MgCd2Zn5S8 (P3m1)
functional: DFT-PBEsol
heat of formation: -0.8 eV/atom

orthorhombic SrCu3Ag2 (Imm2, #44)
functional: MACE-MPA-0 (machine-learned potential)
heat of formation: 0.0 eV/atom